Task: estimate the HSE06 result for an Al–Ge defect pair (AlSi–GeSi) in quartz (silica) (space group P3_221) (charge 0, spin 1/2, about C1 symmetry, nucleus: Si with 4 O at 1.60 to 1.62 Å, 3.89 Å from the atom with the most spin) (remark: HSE06, which gave the structure, may spread the hole too far).
Answer: net spin on the atom (in its Voronoi cell) -0.001 electrons, net s spin on the atom (in its PAW sphere) -0.001 electrons, net p spin on the atom (in its PAW sphere) -0.001 electrons and net d spin on the atom (in its PAW sphere) 0.001 electrons

Task: estimate the r2SCAN result for a free-standing 0.58 nm diameter [010] nanowire of IrSi (space group Pnma) (6 atoms per repeat, as Ir3Si3) (remark: magnetic here, unlike the bulk, perhaps spuriously; its moments gain little, and may vanish with more k-points).
Answer: largest atomic magnetic moment 0.15 μB, lowest atomic magnetic moment (negative if opposed to the largest) 0.00 μB and net sum of the atomic magnetic moments (per 6-atom cell) 0.29 μB